Calculated properties

## trigonal thallium plutonium bromide TlPu2Br6 (P-31m, No. 162)
r2SCAN+rVV10 shifted to the HSE06 gap results
calculated absorption edge offset above E_g: 0.00 eV
optical absorption edge at 10 μm⁻¹ (direct transitions only): 0.65 eV
589 nm absorption coefficient due to k-conserving transitions: 0.51 per μm
maximum theoretical PV efficiency for a 0.5-micrometer-thick absorber (direct absorption only): 7.5 %

## monoclinic potassium actinium uranium sulfide K2AcUS4 (P2/m, No. 10)
r2SCAN+rVV10 shifted to the HSE06 gap results
calculated absorption edge offset above E_g: 0.00 eV
optical absorption edge at 10 μm⁻¹ (direct transitions only): 1.47 eV
589 nm absorption coefficient due to k-conserving transitions: 8.3 per μm
maximum theoretical PV efficiency for a 0.5-micrometer-thick absorber (direct absorption only): 31.3 %

## monoclinic rubidium copper manganese bromide RbCuMnBr6 (C2, No. 5)
r2SCAN+U+rVV10 shifted to the HSE06 gap results
calculated absorption edge offset above E_g: 0.09 eV
optical absorption edge at 10 μm⁻¹ (direct transitions only): 1.41 eV
589 nm absorption coefficient due to k-conserving transitions: 11 per μm
maximum theoretical PV efficiency for a 0.5-micrometer-thick absorber (direct absorption only): 30.1 %

## orthorhombic barium lead sulfide BaPb3S4 (Cmmm, No. 65)
r2SCAN+rVV10 shifted to the HSE06 gap results
calculated absorption edge offset above E_g: 0.23 eV
optical absorption edge at 10 μm⁻¹ (direct transitions only): 2.37 eV
589 nm absorption coefficient due to k-conserving transitions: 5.4 per μm
maximum theoretical PV efficiency for a 0.5-micrometer-thick absorber (direct absorption only): 27.0 %

## monoclinic lithium strontium cerium selenide LiSr2CeSe4 (P2/m, No. 10)
r2SCAN+rVV10 shifted to the HSE06 gap results
calculated absorption edge offset above E_g: 1.74 eV
optical absorption edge at 10 μm⁻¹ (direct transitions only): 4.37 eV
589 nm absorption coefficient due to k-conserving transitions: 0.00 per μm
maximum theoretical PV efficiency for a 0.5-micrometer-thick absorber (direct absorption only): 4.2 %

## orthorhombic barium yttrium selenide BaY2Se4 (Pnma, No. 62)
r2SCAN+rVV10 shifted to the HSE06 gap results
calculated absorption edge offset above E_g: 0.78 eV
optical absorption edge at 10 μm⁻¹ (direct transitions only): 3.56 eV
589 nm absorption coefficient due to k-conserving transitions: 0.00 per μm
maximum theoretical PV efficiency for a 0.5-micrometer-thick absorber (direct absorption only): 5.6 %

## monoclinic CuCo(PO4)2 (P21/m, No. 11)
r2SCAN+U shifted to the HSE06 gap results
calculated absorption edge offset above E_g: 0.00 eV
optical absorption edge at 10 μm⁻¹ (direct transitions only): 1.81 eV
589 nm absorption coefficient due to k-conserving transitions: 8.7 per μm
maximum theoretical PV efficiency for a 0.5-micrometer-thick absorber (direct absorption only): 33.5 %

## rhombohedral cadmium protactinium vanadium oxide Cd2PaVO6 (R3, No. 146)
r2SCAN shifted to the HSE06 gap results
calculated absorption edge offset above E_g: 0.57 eV
optical absorption edge at 10 μm⁻¹ (direct transitions only): 2.80 eV
589 nm absorption coefficient due to k-conserving transitions: 0.00 per μm
maximum theoretical PV efficiency for a 0.5-micrometer-thick absorber (direct absorption only): 6.4 %

## defect chalcopyrite HgIn2Te4
r2SCAN+rVV10 shifted to the HSE06 gap results
calculated absorption edge offset above E_g: 0.06 eV
optical absorption edge at 10 μm⁻¹ (direct transitions only): 2.25 eV
589 nm absorption coefficient due to k-conserving transitions: 6.2 per μm
maximum theoretical PV efficiency for a 0.5-micrometer-thick absorber (direct absorption only): 30.7 %

## hexagonal strontium mercury ruthenium oxide SrHgRuO5 (P63/m, No. 176)
r2SCAN shifted to the HSE06 gap results
calculated absorption edge offset above E_g: 0.08 eV
optical absorption edge at 10 μm⁻¹ (direct transitions only): 2.75 eV
589 nm absorption coefficient due to k-conserving transitions: 0.00 per μm
maximum theoretical PV efficiency for a 0.5-micrometer-thick absorber (direct absorption only): 11.8 %

## triclinic TlVHCl6 (P1, No. 1)
r2SCAN+U+rVV10 shifted to the HSE06 gap results
calculated absorption edge offset above E_g: 0.08 eV
optical absorption edge at 10 μm⁻¹ (direct transitions only): 3.57 eV
589 nm absorption coefficient due to k-conserving transitions: 0.00 per μm
maximum theoretical PV efficiency for a 0.5-micrometer-thick absorber (direct absorption only): 10.0 %

## rhombohedral thallium strontium selenide Tl2SrSe2 (R-3m, No. 166)
r2SCAN+rVV10 shifted to the HSE06 gap results
calculated absorption edge offset above E_g: 0.45 eV
optical absorption edge at 10 μm⁻¹ (direct transitions only): 2.85 eV
589 nm absorption coefficient due to k-conserving transitions: 0.67 per μm
maximum theoretical PV efficiency for a 0.5-micrometer-thick absorber (direct absorption only): 16.8 %

## monoclinic W6PCl17 (C2, No. 5)
r2SCAN+U+rVV10 shifted to the HSE06 gap results
calculated absorption edge offset above E_g: 0.01 eV
optical absorption edge at 10 μm⁻¹ (direct transitions only): 1.85 eV
589 nm absorption coefficient due to k-conserving transitions: 3.3 per μm
maximum theoretical PV efficiency for a 0.5-micrometer-thick absorber (direct absorption only): 30.8 %

## KTl2NpF8 (I-4m2)
r2SCAN shifted to the HSE06 gap results
calculated absorption edge offset above E_g: 0.05 eV
optical absorption edge at 10 μm⁻¹ (direct transitions only): 2.95 eV
589 nm absorption coefficient due to k-conserving transitions: 5.8 per μm
maximum theoretical PV efficiency for a 0.5-micrometer-thick absorber (direct absorption only): 20.7 %

## triclinic C10H14MnN4O8 (P-1, No. 2)
r2SCAN+rVV10 shifted to the HSE06 gap results
calculated absorption edge offset above E_g: 0.14 eV
optical absorption edge at 10 μm⁻¹ (direct transitions only): 5.92 eV
589 nm absorption coefficient due to k-conserving transitions: 0.00 per μm
maximum theoretical PV efficiency for a 0.5-micrometer-thick absorber (direct absorption only): 4.6 %

## LiSr2C3H (P4/mbm)
r2SCAN shifted to the HSE06 gap results
calculated absorption edge offset above E_g: 0.42 eV
optical absorption edge at 10 μm⁻¹ (direct transitions only): 2.71 eV
589 nm absorption coefficient due to k-conserving transitions: 0.00 per μm
maximum theoretical PV efficiency for a 0.5-micrometer-thick absorber (direct absorption only): 11.9 %